Calculations on cesium sodium cadmium antimonide (CsNaCd₂Sb₂) in P3̄m1 with r2SCAN meta-GGA (remark: doubtful: the gap is so narrow that the bands may be crossed or inverted) yield a calculated band gap of 0.03 eV.

With GFN1-xTB (tight binding), we obtain for bcc niobium a bulk modulus of 99 GPa. Experimentally, Nb (Im-3m) has a bulk modulus of 170.3 GPa (bcc).

Calculations on C4H10Se in P1 (+1% biaxial strain in the (010) plane) with r2SCAN+D3(BJ) yield a calculated smallest direct gap of 3.975 eV.

Calculations on zinc mercury sulfide (Zn₂HgS₃) in P1 with PET-OMat-S (machine-learned potential) yield an energy of formation of -0.42 eV per atom.

With SevenNet-0 (machine-learned potential), we obtain for SrCaCuO2F2 in Cmcm an energy of formation of -2.66 eV per atom.

With DFT-LDA, we obtain for tetragonal strontium zirconate in I4/mcm (at 12 GPa) a calculated smallest direct gap of 3.802 eV.

With PET-MAD-S 1.6 (machine-learned potential), we obtain for TiAu₄ intermetallic in I4/m an energy of formation of -0.29 eV per atom.

With r2SCAN meta-GGA, we obtain for CuAuLi8 in I41/a (-1% biaxial strain in the (001) plane) a density of states within about 0.4 eV of the Fermi level of 0.340 states/eV per atom.

Calculations on Cu₃S₂Se in R3m with r2SCAN meta-GGA yield an elastic constant C33 of 145.0 GPa, an elastic constant C44 of 17.21 GPa, a Poisson's ratio (Hill average) of 0.406, a longitudinal speed of sound in a polycrystal of 4.624 km/s, a transverse speed of sound in a polycrystal of 1.844 km/s and an elastic Debye temperature of 236.6 K.

With RPA@r2SCAN, we obtain for ZrS₂O₆ in P3̄m1 an energy of formation of -1.97 eV per atom.

With HSE12s, we obtain for RbIn2TiCl6 in R3 a net moment of 0.10 μB per atom.

Calculations on lithium silver indium selenide (LiAgIn₂Se₄) in Aem2 with SevenNet-0 (machine-learned potential) yield an energy of formation of -0.62 eV per atom.

Calculations on Mn₂Fe₃In₄ intermetallic in P3̄m1 (at 12 GPa) with DFT (PBEsol) yield a volume of 14.2 Å³ per atom.

With rVV10, we obtain for Ta2Se5 in Pmmn (-3% biaxial strain in the (001) plane) a mean electron mass of 0.28 electron masses.

With DFT-LDA, we obtain for Sr2RuSnO6 in P4/mmm (remark: doubtful: it includes the strain energy of another functional's geometry) an energy of formation of -2.30 eV per atom.

Calculations on BaMgSeSO₈ in R3 (at 5 GPa) with DD-RSH-CAM yield a calculated smallest direct gap of 9.364 eV.

Calculations on yttrium scandium oxide (Y₃ScO₆) in R3̄ (+1.5% uniaxial strain along [0001]) with r2SCAN meta-GGA yield a volume of 14.2 Å³ per atom.

Calculations on In₂Au₄SbBi in Fmmm with PET-OMat-S (machine-learned potential) (remark: doubtful: it relaxed to a cell whose proportions differ from the given one's by over 8%; without LO-TO splitting) yield a top optical phonon of 126 cm⁻¹.

Calculations on ruthenium cobalt silicide (Ru₂Co₃Si₁₀) in R3̄m with DFT (PBEsol) yield a volume of 13.4 Å³ per atom.

Calculations on Ti₃Ir intermetallic in Fm3̄m with HSE06 hybrid DFT (remark: not the ground state) yield a bulk modulus of 181 GPa.

Calculations on beryllium cadmium sulfide (Be₄CdS₅) in P3m1 with DFT (PBEsol) yield an energy of formation of -0.91 eV per atom.

Calculations on La₂Pt₃Ag₃ intermetallic in Amm2 with MACE-MPA-0 (machine-learned potential) yield a lowest optical phonon at the zone centre (negative if imaginary) of 50.29 cm⁻¹.

Calculations on hafnium dodecaboride in Fm3̄m with HSE06 hybrid DFT yield a calculated band gap of 0.00 eV.

With HSE06 hybrid DFT, we obtain for Nb₂NiBi intermetallic in P2₁/m a volume of 17.9 Å³ per atom.